r2SCAN+rVV10 run on (10-10) α-quartz SiO2 bearing 7.6 vicinal OH groups per nm², etch step (*O)3Si(OH) + HF(g) + NH3(g) → (*O)2SiF(OH) + *OH + NH3(g) (HF breaking the Si-O back bond, with NH3 as the proton's relay), 1.31 nm² cell (remark: a proton is already shared or passed in the adsorbed state) finished: zero-point correction to the activation barrier (from the adsorbed state) = -0.09 eV, zero-point correction to the co-adsorption energy of both molecules before reaction = 0.24 eV
r2SCAN+rVV10 run on Si(111), with one Br on each top Si atom, etch step F(g) → F (on the site's own Si), with none of the surface's bonds parted (the first reaction of F• near the Si-Si back bond of (*Si)3SiBr), 1.15 nm² cell (remark: its electronic state is in doubt; the etchant has already bound at the start; the saddle may be that of another motion) finished: zero-point correction to the activation barrier (from the start of the path) = -0.03 eV, zero-point correction to the transition-state energy (relative to the separated reactants) = 0.03 eV